Calculated properties

Q: What does HSE12 give for the Ge_Ga defect (site 2 of 4) in hexagonal ordered GaSe0.5S0.5 [P-6m2] (substituted fraction x = 1/24) (remark: doubtful)?
A: The computed largest gap near EF is 0.844 eV and the total spin magnetic moment of the cell is 1 μ_B.

Q: What does HISS give for the (001) surface of orthorhombic CsBeF3 [P2_12_12_1] (thickness t = 19.4 Å)?
A: The computed Eg^dir is 9.301 eV.

Q: What does DFT (PBEsol) give for the Bi_Se^0 defect in hexagonal Bi3Se3O [P6_3/m] (supercell size: 28 atoms, reference: pure elements) (remark: doubtful)?
A: The formation enthalpy is 0.99 eV.

Task: estimate the hybrid DFT (HSE06) result for the (010) surface of monoclinic InGaNAs [Cm] (thickness t = 5.5 Å) (remark: doubtful: it includes the strain energy of another functional's geometry).
Answer: γ_surf 0.41 J m⁻²